Task: estimate the r2SCAN+U result for Ra₂NpO₁₀P₂ (C2/m, #12).
Answer: volume magnetization μ_0M 0.047 T

Q: What does r2SCAN give for AuLa₃Ge (P1̄, #2)?
A: The volume magnetization μ_0M is 0.004 T and the DOS spin polarization at E_F is 14 %.